r²SCAN+rVV10 shifted to the HSE06 gap run on Na(NH3)I in P21/m finished: refractive index extrapolated to infinite wavelength = 1.70, high-frequency dielectric constant = 2.89, n at 589 nm = 1.74, static electronic birefringence = 0.040, optical anisotropy Δn (589 nm) = 0.041, Abbe's number = 28
r²SCAN+rVV10 run on C11H16N2O4S in P21 finished: atomic volume = 9.3 Å^3/atom
r²SCAN run on Mg2Ga2Al3 in Cmmm finished: principal EFG component V_zz at the Mg site = 0.41 ×10²¹ V/m², η_Q(Mg) = 0.25, Mg NQCC (absolute value) = 1.97 MHz, highest pure quadrupole resonance frequency of magnesium = 0.585 MHz, principal EFG component V_zz at the Ga site = -4.18 ×10²¹ V/m², η_Q(Ga) = 0.74
r²SCAN+rVV10 run on RbLiBeTe2 in I-4m2 finished: principal EFG component V_zz at the Te site = -25.2 ×10²¹ V/m², η_Q(Te) = 0.88
HSE06 run on Rb2Mn3S4 in Ibam finished: computed band gap = 3.43 eV
r²SCAN+rVV10 run on Bi3SBr7 in P3m1 finished: nearest-neighbour bond length d(Bi–S) = 2.70 Å, nearest-neighbour bond length d(Bi–Br) = 2.88 Å
r²SCAN run on Sc3ZnC2 in P63/mmc finished: mean Sc Bader volume = 10.6 Å³, mean Zn Bader volume = 27.2 Å³, mean C Bader volume = 18.1 Å³
r²SCAN+rVV10 run on C12H17NO6 in P21 finished: ⟨q_Bader⟩(C) = 0.38 e, ⟨q_Bader⟩(H) = 0.24 e, ⟨q_Bader⟩(O) = -1.23 e, ⟨q_Bader⟩(N) = -1.15 e
r²SCAN run on Sr2Au4Zn3Ge in P-4m2 finished: Ge 4p orbital occupancy per atom = 3.5, DOS-weighted average of E − E_F over occupied Ge 4p states = -3.06 eV
r²SCAN run on Sc4PdPtCu2 in R-3m finished: formation energy per atom = -0.71 eV atom⁻¹
r²SCAN run on Pd4AgTe in P21/m finished: principal EFG component V_zz at the Ag site = -1.49 ×10²¹ V/m², η_Q(Ag) = 0.13, principal EFG component V_zz at the Te site = 8.13 ×10²¹ V/m², η_Q(Te) = 0.98
r²SCAN run on CuGe2P3 in Imm2 finished: principal EFG component V_zz at the Cu site = 3.26 ×10²¹ V/m², η_Q(Cu) = 0.56, Cu NQCC (absolute value) = 17.3 MHz, highest pure quadrupole resonance frequency of copper = 9.10 MHz, principal EFG component V_zz at the Ge site = -5.00 ×10²¹ V/m², η_Q(Ge) = 0.08